First-principles data

FeCrAs2 (Pnnm, orthorhombic), double counting: fixed, bands: r2scan, kelvin: 600 | r2SCAN+DMFT at 600 K with a fixed double counting, paramagnetic | band gap of the paramagnetic state from DMFT: 0.0 eV | largest PM-state long-lived site magnetic moment along one axis calculated with DMFT: 2.76 Bohr magnetons | largest instantaneous local magnetic moment along one axis from DMFT: 3.13 Bohr magnetons
Al2FeGe (P2/m, monoclinic) | r2SCAN | crystal density: 4.93 g/cm3 | decomposition energy ΔEd (compound minus competing phases): 36 meV/atom | cohesive energy Ec: 4.08 eV per atom | density of states at the Fermi level: 0.01 per eV per atom